Calculated properties

When an N vacancy with added F near the interface of Al2O3 on GaN(0001) (4.1 Å into the GaN from interface 1, the Ga face, (0001), of GaN against Al2O3) is calculated with HSE06 (remark: one site in one model; not checked against measurements), the E_b (>0 bound) vs. interstitial F at 5.1 Å in GaN, E_F = E_VBM(GaN) is 5.42 eV, the binding energy (positive if bound) relative to interstitial F 5.1 Å into the GaN, Fermi level at mid-gap of GaN is 4.79 eV and the F trapping energy relative to the F interstitial 5.1 Å into GaN (positive = bound), E_F = E_C of GaN is 2.39 eV.